DFT results

a-Hf₀.₅Zr₀.₅O₂-coated a-SiO₂, Zr atom (bonded to 6 O at 1.99 to 2.58 Å; 5.7 Å into the amorphous Hf0.5Zr0.5O2 from the interface) in a stack by HSE (remark: one small model of the interface) -> ground-state Zr partial charge from intrinsic atomic orbitals 1.60 e